Relaxed structures from a DFT study of an As vacancy near the interface of Al2O3 on cation-terminated In0.5Ga0.5As(001)

They can include metastable forms and reference structures, such as a clean host or a free molecule. Learned potentials proposed many of the starting structures, and made any amorphous part.

A periodic cell (Al116As95Ga56H4In56O196, charge -3), relaxed in HSE06:
523
Lattice="11.849 11.7451 0 -11.849 11.7451 0 0.4268 0.5867 31.418" pbc="T T T"
In -5.329 5.651 0.035
In -5.335 17.397 0.04
Ga -2.761 3.14 0.078
O -3.982 10.583 0.132
O 7.877 10.592 0.123
In 0.513 11.845 0.104
In -11.341 11.856 0.092
Ga -2.766 14.88 0.077
Ga 2.688 15.06 0.25
Ga 2.682 3.324 0.252
In -0.425 6.619 0.28
In -0.432 18.379 0.278
In -5.704 11.805 0.469
In 6.152 11.807 0.468
Ga -2.878 9.27 0.85
Ga 8.974 9.281 0.848
Ga -8.914 9.181 0.852
Ga 2.942 9.169 0.86
As 4.405 4.754 1.533
As 4.414 16.497 1.528
As -1.578 16.46 1.647
As -1.58 4.715 1.657
As -4.191 13.556 1.66
As 7.667 13.559 1.661
As -4.301 7.459 1.77
As 1.563 7.473 1.829
As -10.145 13.428 1.84
As 1.716 13.418 1.84
As -4.301 19.215 1.765
As 1.56 19.236 1.827
As -1.287 10.767 1.883
As 10.563 10.784 1.879
As -7.408 10.635 2.024
As 4.454 10.631 2.023
In 0.07 3.239 3.139
In -5.903 15.02 3.095
In 0.067 14.969 3.119
In 5.967 15.032 3.097
Ga 3.121 6.092 3.219
Ga -2.809 12.111 3.233
Ga 9.056 12.129 3.247
Ga 3.127 17.85 3.195
Ga -2.927 6.082 3.276
In -5.828 8.97 3.298
In 6.029 8.973 3.311
In 0.105 9.115 3.332
Ga -2.932 17.826 3.259
In 0.118 20.895 3.329
Ga -8.822 12.107 3.422
Ga 3.038 12.096 3.424
As -4.192 10.54 4.628
As 7.674 10.552 4.633
As 1.714 16.392 4.614
As -1.506 1.864 4.738
As -4.286 4.633 4.722
As 1.707 4.644 4.655
As -7.483 7.599 4.745
As -1.513 7.578 4.701
As 4.363 7.605 4.748
As -7.368 13.561 4.736
As -1.507 13.583 4.71
As 4.504 13.562 4.72
As -4.302 16.38 4.698
As -1.501 19.334 4.667
As 1.715 10.541 4.805
As -10.156 10.586 4.834
Ga 9.021 9.094 6.14
In -5.79 11.995 6.138
In 6.081 12.013 6.146
In 0.13 17.874 6.116
In 0.081 0.385 6.24
Ga 3.06 3.232 6.206
In 0.139 6.145 6.176
In 6 6.141 6.19
In -5.825 6.153 6.2
Ga -8.801 9.089 6.246
Ga -2.87 9.083 6.163
In 0.063 12.045 6.176
Ga -2.898 14.969 6.193
Ga 3.074 14.994 6.156
Ga -2.863 3.26 6.255
Ga 3.046 9.076 6.28
As -4.223 7.629 7.647
As 7.654 7.627 7.584
As -1.502 10.533 7.624
As -7.412 10.572 7.639
As 4.471 10.579 7.631
As 10.346 10.579 7.635
As -4.23 13.466 7.641
As 1.697 13.53 7.586
As -1.481 16.429 7.608
As 1.663 1.859 7.736
As -1.475 4.732 7.69
As 4.411 4.689 7.663
As 1.686 7.603 7.702
As 7.628 13.486 7.667
As 4.429 16.424 7.654
As 1.674 19.335 7.652
In -5.838 9.084 9.113
In 6.091 9.103 9.072
Ga -8.794 12.049 9.099
Ga -2.868 11.984 9.105
Ga 3.054 12.064 9.056
In -5.832 14.946 9.1
In 0.084 14.936 9.102
In 6.046 14.976 9.148
Ga -2.847 17.895 9.075
Ga 3.057 17.873 9.12
In 0.068 20.825 9.099
Ga 3.056 6.112 9.193
Ga -2.768 6.265 9.198
In -0.01 9.008 9.179
Ga 9.021 12.057 9.155
In 0.154 3.425 9.319
As 1.67 10.593 10.432
As 4.537 7.604 10.488
As -10.177 10.549 10.54
As -4.205 16.427 10.537
As -4.179 4.706 10.568
As -4.228 10.518 10.571
As 7.643 10.559 10.585
As -1.479 13.439 10.573
As -7.432 13.495 10.568
As 4.426 13.488 10.564
As 10.378 13.541 10.617
As 1.666 16.422 10.571
As -1.5 19.337 10.581
As 4.44 19.313 10.579
As -1.308 7.437 10.8
As 1.626 5.002 10.875
Ga 2.909 8.944 11.803
Ga 3.041 3.297 11.964
In 6.055 6.133 12.048
Ga -2.819 8.982 11.965
In -5.791 12.04 12.009
Ga -2.845 14.948 12
Ga 3.028 14.935 12.018
Ga 3.02 20.783 11.97
Ga -2.773 3.33 12.127
In -5.767 6.133 12.081
Ga 8.957 9.036 12.051
In 0.097 11.922 12.058
In 6.012 12.006 12.053
In 11.954 12.018 12.057
In 0.091 17.876 12.083
In 1.391 7.168 13.028
As 4.318 10.413 13.284
As -1.297 4.875 13.395
As -7.432 10.497 13.357
As 1.683 1.818 13.455
As -1.561 10.464 13.491
As 10.324 10.498 13.487
As -4.187 13.509 13.481
As 1.654 13.493 13.487
As 7.628 13.544 13.47
As -7.309 16.304 13.475
As -1.482 16.368 13.543
As 4.423 16.382 13.478
As 1.669 19.376 13.547
As -4.163 7.561 13.58
As -4.209 19.315 13.586
Ga -8.775 12.007 14.735
Ga 3.006 6.002 14.761
In -0.143 8.68 14.817
Ga 3.013 11.865 14.764
In -5.832 9.106 14.864
In 5.889 9.08 14.872
Ga -2.832 12.002 14.886
Ga 8.951 12.013 14.89
Ga 3.063 17.841 14.93
In -0.01 3.228 14.957
Ga -2.797 5.933 15.024
In -5.802 14.886 15.004
In 5.934 14.863 14.988
In -0.043 20.744 15.039
In 0.077 14.902 15.077
Ga -2.839 17.784 15.064
As 1.464 10.503 16.11
As -10.255 10.702 16.209
As 4.387 7.492 16.333
As -4.365 10.711 16.316
As 7.4 10.71 16.277
As 4.463 13.134 16.314
As -7.294 13.164 16.322
As 1.867 4.479 16.354
As 4.5 19.303 16.364
As -1.455 13.286 16.508
As 10.347 13.337 16.454
As 7.592 16.219 16.507
As 1.765 16.401 16.464
As -4.197 16.273 16.555
As -1.529 7.341 16.693
As -1.461 19.178 16.659
Ga 2.781 8.972 17.446
Ga 2.889 20.787 17.394
Ga -3.097 9.035 17.529
Ga 8.725 9.078 17.474
Ga -8.735 14.558 17.647
Ga 3.062 14.594 17.62
In 6.334 6.444 17.748
In -5.439 6.404 17.767
In 0.392 0.522 17.976
In 0.538 5.98 17.969
In 0.482 12.11 17.986
Ga -2.951 14.538 18
Ga 8.824 14.532 17.969
O 1.482 7.815 18.192
In 0.492 17.904 18.243
O 1.537 19.713 18.154
In -5.738 12.099 18.26
In 6.055 12.088 18.26
O -4.516 8.124 18.41
O 7.357 8.124 18.374
O 1.633 2.097 18.619
O 1.614 13.812 18.582
O -3.995 13.218 18.933
O 7.821 13.195 18.915
O 4.325 15.04 18.944
H -2.249 3.651 19.01
O -7.482 15.042 18.962
H -2.194 15.408 19.049
O 2.736 9.919 19.086
O -9.034 10 19.084
O 8.744 10.12 19.114
O -3.128 10.115 19.152
O 3.438 5.996 19.53
O 3.385 17.742 19.512
O -7.491 12.432 19.603
O 4.321 12.398 19.609
Al 1.366 20.698 19.581
O 0.711 4.68 19.715
Al 1.185 8.63 19.696
Al 7.2 9.267 19.726
O -6.136 10.225 19.688
O 5.699 10.205 19.652
O 0.726 16.352 19.737
Al 4.631 4.806 19.789
Al -4.656 9.27 19.756
O -0.432 9.322 19.848
Al 4.585 16.552 19.775
O -5.734 17.548 19.781
O 6.073 17.548 19.781
O -0.323 21.077 19.838
O -0.207 11.75 19.918
O 11.646 11.759 19.904
Al 1.164 14.683 20.048
Al 1.174 3.005 20.053
Al -1.68 10.643 20.114
Al 10.198 10.62 20.099
Al 3.979 10.719 20.091
Al -7.81 10.779 20.13
O -0.024 18.706 20.468
O 0.136 7.139 20.604
Al -7.442 13.978 20.573
Al 4.382 13.961 20.561
Al -3.808 13.212 20.747
Al 8.033 13.214 20.724
O -0.345 2.513 20.816
O -0.347 14.232 20.845
O -5.543 13.934 20.911
O 6.293 13.941 20.89
O 2.297 20.057 20.947
Al 3.183 6.797 21.004
O 2.384 8.314 20.981
Al 3.119 18.544 20.985
O 2.62 2.96 21.081
O -2.247 12.245 21.11
O 9.598 12.234 21.092
O 2.611 14.671 21.078
Al 0.523 5.583 21.2
O -4.643 8.198 21.209
O 7.231 8.198 21.181
Al 0.485 17.247 21.216
Al -5.637 6.692 21.337
Al 6.254 6.689 21.339
Al -0.809 20.083 21.329
Al -0.851 8.417 21.412
O -7.048 15.755 21.387
O 4.774 15.756 21.37
O -2.22 21.287 21.411
O -2.267 9.624 21.491
O -3.251 14.833 21.506
O 8.598 14.842 21.478
Al -0.386 12.552 21.579
Al 11.458 12.575 21.562
O -8.649 10.63 21.792
O 3.213 10.64 21.798
Al -1.518 3.307 21.917
O -4.468 11.92 21.926
O 7.38 11.936 21.919
Al -1.523 15.016 21.949
Al -5.1 15.422 21.907
Al 6.731 15.427 21.884
O 2.179 5.656 21.983
O 4.623 6.918 22.004
O 2.144 17.395 21.979
O 4.572 18.669 21.978
O -0.852 4.955 22.161
O -7.516 12.946 22.175
O 4.333 12.968 22.182
O -0.861 16.651 22.211
O 6.964 17.177 22.339
Al 3.11 4.087 22.431
O -10.582 12.686 22.37
O 1.267 12.668 22.388
Al 3.097 15.818 22.422
O -4.862 17.172 22.352
O -1.953 7.419 22.472
Al -3.37 8.572 22.515
O 0.387 9.109 22.533
Al 2.21 9.265 22.463
O -1.925 19.134 22.463
Al -3.324 20.298 22.477
O 0.367 20.793 22.519
Al 2.181 20.996 22.456
Al -5.829 12.834 22.599
Al 6.017 12.842 22.59
Al -2.822 11.458 22.784
Al 9.022 11.493 22.778
Al -8.958 12.121 22.807
Al 2.902 12.126 22.808
O -0.941 11.46 23.023
O 10.908 11.455 22.991
O -0.819 2.392 23.27
O -0.817 14.12 23.301
O 6.567 14.443 23.338
O -5.285 14.432 23.356
Al -1.522 6.036 23.452
Al -1.528 17.766 23.467
O 1.643 3.756 23.608
O 2.928 8.112 23.639
O 8.583 9.964 23.649
O 1.637 15.491 23.606
O 2.903 19.848 23.624
O 4.19 4.765 23.698
O -3.297 9.964 23.701
O 4.179 16.507 23.685
Al 1.04 2.082 23.762
Al 3.848 6.57 23.791
Al 0.021 10.271 23.832
Al 1.04 13.814 23.777
Al 3.821 18.307 23.782
O -4.215 19.434 23.827
Al -0.016 21.977 23.793
O -4.237 7.682 23.852
O -2.96 12.877 23.949
O 8.892 12.897 23.94
Al -4.504 5.97 24.011
Al -4.511 17.726 24.029
O 1.844 10.344 24.089
O 1.812 22.075 24.058
O -2.843 5.178 24.221
O -2.849 16.924 24.249
O -0.069 6.369 24.427
O -5.642 12.203 24.377
O 6.215 12.213 24.369
O -9.029 13.033 24.352
O 2.823 13.04 24.355
O -0.073 18.102 24.437
Al -4.461 13.502 24.575
Al 7.386 13.519 24.564
Al 1.216 5.116 24.716
Al 1.207 16.846 24.72
O 5.296 6.815 24.755
O 5.264 18.553 24.753
Al -1.516 13.433 24.915
Al 10.335 13.455 24.903
Al -3.661 8.94 25.114
Al 2.437 8.981 25.095
Al 8.204 8.95 25.08
Al 2.416 20.723 25.082
O 0.263 1.467 25.218
O 2.656 5.949 25.247
O -0.787 9.575 25.235
O 0.266 13.19 25.234
Al -6.781 16.44 25.244
O -5.017 16.548 25.242
Al 5.061 16.457 25.235
O 6.832 16.554 25.23
O 2.647 17.683 25.245
O -0.799 21.315 25.221
O -5.481 9.553 25.414
O 6.381 9.561 25.394
O -2.348 7.584 25.557
O -2.351 19.328 25.556
Al -3.285 4.156 25.715
Al -0.42 7.782 25.697
Al -3.287 15.891 25.726
Al -0.43 19.518 25.694
O -1.586 3.379 25.809
O -1.589 15.109 25.825
Al -6.442 8.163 25.897
Al 5.424 8.173 25.894
Al -5.737 11.242 25.865
Al 6.119 11.249 25.855
Al -8.126 13.234 25.869
Al 3.725 13.239 25.87
O -3.98 14.262 26.029
O 7.873 14.272 26.02
O -7.21 14.808 25.966
O 4.641 14.816 25.959
O 1.275 8.32 26.21
O 3.756 8.769 26.223
O 1.261 20.063 26.204
O 3.738 20.516 26.208
O 1.055 4.324 26.304
O -2.072 12.257 26.304
O 9.78 12.267 26.287
O 1.053 16.057 26.309
O -7.234 11.846 26.543
O 4.621 11.848 26.535
O -3.23 9.711 26.695
O 8.621 9.722 26.671
Al -1.536 10.517 26.693
Al 10.315 10.523 26.677
Al 0.771 1.063 26.817
Al 0.776 12.802 26.834
O 4.546 5.387 26.909
O 4.543 17.133 26.909
Al 2.639 5.123 27.006
Al 2.636 16.864 27.008
O 0.28 22.937 27.048
Al -0.395 3.677 27.098
O -0.687 6.584 27.052
Al -2.45 6.675 27.058
O -5.265 7.488 27.088
O 6.588 7.494 27.091
O 0.282 11.187 27.067
O -9.428 13.249 27.111
O 2.427 13.248 27.116
Al -0.397 15.413 27.108
O -0.694 18.322 27.053
Al -2.457 18.415 27.055
O -3.128 5.079 27.248
O -4.867 12.064 27.224
O 6.988 12.069 27.215
O -3.133 16.82 27.258
Al -3.366 13.062 27.386
Al 8.489 13.066 27.373
Al 2.632 8.106 27.595
Al 2.622 19.852 27.585
Al -6.988 15.438 27.732
Al 4.864 15.437 27.725
O -0.262 2.075 27.867
O -0.26 13.813 27.882
O 1.945 6.468 27.978
Al -4.198 8.859 28.034
Al 7.655 8.87 28.018
O 1.939 18.212 27.974
Al 5.607 6.36 28.136
Al 5.605 18.102 28.133
O 3.111 3.828 28.198
O -0.997 9.466 28.205
O 3.115 15.572 28.201
O -0.998 21.219 28.193
Al 0.286 6.221 28.446
O 4.187 7.58 28.419
O 6.084 9.725 28.438
Al -6.405 12.149 28.356
Al 5.448 12.145 28.351
Al 0.281 17.964 28.447
O 4.182 19.33 28.404
O -2.966 7.486 28.47
O -5.763 9.717 28.45
O -6.922 13.871 28.472
O 4.931 13.868 28.464
O -3.155 14.453 28.519
O 8.711 14.457 28.507
O -5.599 16.399 28.489
O 6.257 16.396 28.479
O -2.965 19.241 28.461
Al 0.408 10.406 28.607
Al 0.404 22.162 28.592
O -0.07 4.508 28.688
O 2.002 9.537 28.685
Al -8.751 13.718 28.747
Al -3.864 16.007 28.727
Al 7.993 16.009 28.719
O -0.069 16.25 28.694
O 1.995 21.287 28.673
Al 3.104 13.716 28.751
O -2.575 12.111 28.866
O 9.277 12.116 28.851
O -8.11 11.921 29.132
O 3.745 11.919 29.134
Al 10.672 13.11 29.246
Al -1.173 13.096 29.26
Al -6.635 8.579 29.427
Al 5.224 8.584 29.427
Al -1.836 20.249 29.444
Al -1.835 8.495 29.454
O -3.374 9.542 29.495
O 8.475 9.552 29.481
O -0.379 7.206 29.678
O -0.027 11.74 29.738
O -0.38 18.957 29.675
O -0.029 23.497 29.722
O -5.661 7.127 29.759
O 6.2 7.133 29.76
Al -8.795 10.493 29.752
Al 3.064 10.492 29.76
Al -3.757 11.191 29.788
Al 8.098 11.2 29.779
O -5.316 12.051 29.84
O 6.538 12.057 29.836
O 1.734 2.134 29.908
O 1.738 13.872 29.911
Al 0.661 3.543 30.023
Al 0.663 15.28 30.027
O -3.532 4.775 30.438
O -3.536 16.522 30.444
O -0.942 2.68 30.545
O -7.65 9.397 30.576
O 4.213 9.399 30.582
O -0.943 14.418 30.552
H -7.709 15.004 30.687
H 4.148 14.995 30.686
O 1.51 4.649 31.069
O 1.516 16.384 31.074
O -1.4 8.802 31.179
O -9.674 10.795 31.238
O 2.184 10.789 31.247
O -1.401 20.56 31.171
